First-principles data

crystal; method; remark; result
Bi (0001) coating on β-gallia-structured Ga₂O₃ (100); r2SCAN+rVV10; this method failed a lab check: a work of adhesion's change between two substrates; "work of separation 0.360 J/m²; work of adhesion (at most twice the metal's surface energy) 0.357 J/m²; contact angle 81.4 degrees"
Fm-3m ScAs(100) on R-3m PdCoO2(01-12); r2SCAN+rVV10; -; "work of separation 1.30 J/m²; shortest distance across 2.15 Å; contact potential -0.669 eV"
R-3 ZnSnF6(01-12) on R-3m AgScO2(0001); r2SCAN+rVV10; -; "work of separation 0.426 J/m²; shortest distance across 2.26 Å; interface dipole 1.73 eV"
GaSb (110) on cubic ZrO₂ (110), fit 2; r2SCAN+rVV10; -; "work of separation 0.667 J/m²; shortest distance across 1.83 Å; interface dipole 1.33 eV"